When AlMn<sub>3</sub>Ta<sub>2</sub> (No. 65) is calculated with PET-OMat-S (machine-learned potential) (remark: without LO-TO splitting), the maximum zone-center phonon frequency (no LO-TO splitting) is 351 cm^-1. When Hg<sub>5</sub>S<sub>8</sub>Zn<sub>3</sub> (No. 6) is calculated with Stillinger-Weber (force field) (remark: without LO-TO splitting), the maximum zone-center phonon frequency (no LO-TO splitting) is 436 cm^-1. We ran GGA-PBEsol on Au<sub>6</sub>TiY (No. 25) (remark: without LO-TO splitting) and found that its maximum zone-center phonon frequency (no LO-TO splitting) is 199 cm^-1. We ran rev-vdW-DF2 on Cu2TeBr6 (R-3) (remark: without LO-TO splitting) and found that its maximum zone-center phonon frequency (no LO-TO splitting) is 197 cm^-1. When O<sub>12</sub>Sb<sub>6</sub>Te (No. 148) is calculated with GGA-PBEsol (remark: without LO-TO splitting), the maximum zone-center phonon frequency (no LO-TO splitting) is 731 cm^-1. We ran GGA-PBEsol on CaCd<sub>2</sub>SSe<sub>2</sub> (No. 44) (remark: without LO-TO splitting) and found that its maximum zone-center phonon frequency (no LO-TO splitting) is 280 cm^-1. We ran SevenNet-0 (machine-learned potential) on Ba4Au4AsPBi2 (P-6m2) (remark: without LO-TO splitting) and found that its maximum zone-center phonon frequency (no LO-TO splitting) is 138 cm^-1. When Cl<sub>6</sub>InLa (No. 15) is calculated with MACE-MPA-0+D3(BJ) (machine-learned potential) (remark: without LO-TO splitting), the maximum zone-center phonon frequency (no LO-TO splitting) is 272 cm^-1. When La<sub>2</sub>O<sub>5</sub>Si (No. 15) (+3% (001) biaxial strain, out-of-plane dimension fixed) is calculated with GGA-PBEsol (remark: without LO-TO splitting), the maximum zone-center phonon frequency (no LO-TO splitting) is 874 cm^-1. When InAlSb2 (R3m) (-2% biaxial strain in the (0001) plane) is calculated with GGA-PBEsol (remark: without LO-TO splitting), the maximum zone-center phonon frequency (no LO-TO splitting) is 312 cm^-1. We ran PET-OMat-S (machine-learned potential) on C<sub>4</sub>VZr<sub>4</sub> (No. 87) (remark: without LO-TO splitting) and found that its maximum zone-center phonon frequency (no LO-TO splitting) is 673 cm^-1. We ran PET-MAD-S 1.6 (machine-learned potential) on CHf<sub>10</sub>Si<sub>6</sub> (No. 162) (remark: without LO-TO splitting) and found that its maximum zone-center phonon frequency (no LO-TO splitting) is 518 cm^-1.